[rev-vdW-DF2] MoHCp adsorbed on Si-terminated Mo5Si3(110): d_min(Mo–Si), adsorbate Mo to surface Si = 2.44 Å, minimum Mo-Mo bond length between adsorbate and surface = 3.01 Å, d_min(H–Mo), adsorbate H to surface Mo = 1.90 Å, longest Mo-C bond length in the adsorbate = 2.34 Å, d(C–C) in the adsorbate = 1.43 Å, internal Mo-H bond length of the adsorbate = 1.84 Å
[rev-vdW-DF2] MoH2(cyclo[CCHCHCHCH])Cp adsorbed on Mo/Si-terminated tetragonal MoSi2(110) (remark: an adsorbate's ring lies on the surface, and has nearly left its metal): d_min(Mo–Si), adsorbate Mo to surface Si = 2.48 Å, minimum Mo-Mo bond length between adsorbate and surface = 3.10 Å, d_min(C–Si), adsorbate C to surface Si = 2.37 Å, d_min(C–Mo), adsorbate C to surface Mo = 2.33 Å, d_min(H–Mo), adsorbate H to surface Mo = 1.92 Å, longest Mo-C bond length in the adsorbate = 2.35 Å